First-principles data

With PET-MAD-S 1.6 (machine-learned potential), we obtain for Nb2AuAl (I4/mmm) (remark: without LO-TO splitting) a top optical phonon of 311 cm⁻¹.

With revTPSS, we obtain for Fe2MnNi (Fm-3m) a net moment of 2.15 μB per atom.